{"formula": "Ba2ScRuO6", "sg": "Fm-3m", "xc": "r2SCAN and HSE06", "frequency ω of the strongest infrared-active mode [cm⁻¹]": 258, "intensity of the strongest infrared line [km/mol]": 8478, "total infrared absorption intensity [km/mol]": 15488, "frequency of the highest polar LO mode [cm⁻¹]": 717}